Calculated properties

r²SCAN+rVV10 predicts that the etch step *Zn + *SH + HCl(g) + H2O(g) → *Zn-Cl + H2O(g) + H2S(g) (HCl turning SH into H2S, with H2O as the proton's relay) on zinc-blende ZnS(110), one H2S per outermost Zn, one in three present as SH + H (1.22 nm² cell) (remark: the reference surface relaxed to a lower form) has a Zn–Cl interatomic distance in the final state for the intended bonding pair of 4.49 Å.